Computed values

Q: What does ωB97M(2)//PBE0-D3(BJ) give for the gas-phase reaction Zn(OMe)2 + NH3 → Zn(NH2)(OMe) + MeOH (remark: not checked against measurements)?
A: The ΔH_rxn at 298 K is 10.6 kJ mol⁻¹.

Q: What does r2SCAN-D4//PBE0-D3(BJ) give for the gas-phase reaction SbH2(OEt) → SbH + EtOH (remark: not checked against measurements)?
A: The ΔH_rxn at 298 K is 97.4 kJ mol⁻¹.

Task: estimate the CCSD(T)//ωB97X-D3(BJ) result for the gas-phase conversion of IrCl(CO)3 to Ir(SiH3)(CO)3 via silylation by SiH4 with release of HCl (remark: not checked against measurements).
Answer: ΔrH(298 K) 34.3 kJ mol⁻¹

Task: estimate the ωB97M-V//PBE0-D3(BJ) result for the gas-phase reaction Zr(MeCp)2Me(OMe) + HF → Zr(MeCp)MeF(OMe) + MeCpH (remark: not checked against measurements).
Answer: ΔH_rxn at 298 K -29.2 kJ mol⁻¹, ΔG_rxn at 298 K and 1 bar -50 kJ mol⁻¹, ΔG_rxn at 500 K and 1 bar -63 kJ mol⁻¹ and ΔG_rxn at 700 K and 1 bar -76 kJ mol⁻¹

Q: What does PBE0-D3(BJ)//ωB97X-D3(BJ) give for the gas-phase reaction CH3CH2SH + SiF(OSiH3)3 → HF + Si(OSiH3)3(SCH2CH3) (second reactant: a molecular model of a fluoride; surface modeled: silica) (remark: not checked against measurements)?
A: The ΔrH(298 K) is 81.1 kJ mol⁻¹.

Q: What does ωB97M-V//ωB97X-D3(BJ) give for the gas-phase abstraction Ir(acac)(CO)2 + H → Ir(CH3C(O)CHC(CH2)O)(CO)2 + H2 (acac: acetylacetonate) (remark: this method missed its lab check on transition metals' reaction enthalpies)?
A: The ΔrH(298 K) is -36.2 kJ mol⁻¹, the reaction free energy ΔG at 100 °C and 1 bar is -43.2 kJ mol⁻¹, the reaction free energy ΔG at 200 °C and 1 bar is -45.6 kJ mol⁻¹, the reaction free energy ΔG at 300 °C and 1 bar is -48.2 kJ mol⁻¹ and the reaction free energy ΔG at 400 °C and 1 bar is -50.8 kJ mol⁻¹.

Q: What does CCSD(T)//PBE0-D3(BJ) give for the gas-phase reaction AlH2(CH3O) → AlH3 + HCHO (remark: the same calculation in ωB97M-V missed its lab check)?
A: The ΔrH(298 K) is 221.8 kJ mol⁻¹.

Task: estimate the ωB97M-V//PBE0-D3(BJ) result for the gas-phase reaction B(NEtMe)3 + HF → BF(NEtMe)2 + HNEtMe (remark: not checked against measurements).
Answer: ΔH_rxn at 298 K -64.1 kJ mol⁻¹, ΔG_rxn at 298 K and 1 bar -80 kJ mol⁻¹, ΔG_rxn at 500 K and 1 bar -91 kJ mol⁻¹ and ΔG_rxn at 700 K and 1 bar -102 kJ mol⁻¹